compound, case, theory, remark, "core-level O 1s binding energy (from the vacuum level of the adsorbate-free surface, calibrated to one measured line) [eV]", core-level O 1s binding-energy shift (relative to the substrate's own line) [eV]
a-SiO2 (4.1 OH/nm²), "surface O atom (bonded to H and Si, and to Ti of the adsorbate; donating an H bond to O; 0.4 Å below the adsorbate-free surface's top heavy atom; one of 2 alike) beside intact adsorbed TiI4, θ = 0.69 nm⁻²", HSE06 ΔSCF on r2SCAN+rVV10 geometries, "its lab check passed, but had no case like this; one small patch, and a learned potential made the glass; the surface is metastable, as it has a lower form", 538.36, 0.19
"hydroxylated α-Al2O3(0001), with 15.3 bridging OH per nm²", "surface O atom (bonded to 2 Al, and to Si of the adsorbate; 0.1 Å above the adsorbate-free surface's top heavy atom; one of 2 alike) beside the adsorbed product of the step O-H* + O-SiMe2(NMe2)* → (O)2SiMe2* + HNMe2 (earlier: SiMe2(NMe2)2 binds at O-H and loses NMe2 as HNMe2), coverage 0.73 per nm²", HSE06 ΔSCF on r2SCAN+rVV10 geometries, "its lab check passed, but had no case like this; the product may have lower forms", 534.63, 0.47